formula & system & method & remark & result \\
\hline
Si(100) 2×1 with both atoms of every dimer bearing one H & etch step (*Si)2(*SiH)GeF + HF(g) → (*Si)2GeF2 + *SiH2 (HF breaking the Ge-Si dimer bond; Ge in place of the reacting Si atom), cell area 1.18 nm² & RPBE//r2SCAN+rVV10 & r2SCAN+rVV10 missed its lab check on barriers & reaction barrier with respect to the adsorbed reactant 1.56 eV; ΔE$_{TS}$ (relative to the separated reactants) 1.39 eV; reverse activation energy 1.57 eV \\
hydroxylated α-cristobalite SiO$_2$(101) with 4.9 single silanols per nm² & reaction Ge-O-H* + Hf(NMe2)4 → Ge-O-Hf(NMe2)3* + HNMe2 (next cycle's ligand exchange; following O-H* + GeCl4 → O-GeCl3* + HCl and then O-GeCl3* + H2O → O-GeCl2(OH)* + HCl and then O-GeCl2(OH)* + H2O → O-GeCl(OH)2* + HCl and then O-GeCl(OH)2* + H2O → O-Ge(OH)3* + HCl; the grafted Ge is bonded to one O of the surface), surface supercell of 1.63 nm² & RPBE//r2SCAN+rVV10 & r2SCAN+rVV10 missed its lab check on barriers; a barrierless path may exist; a lower path may exist & activation energy with respect to the adsorbed reactant 0.37 eV; energy of the transition state above the separated reactants 0.59 eV; reverse activation energy from the adsorbed products 0.13 eV \\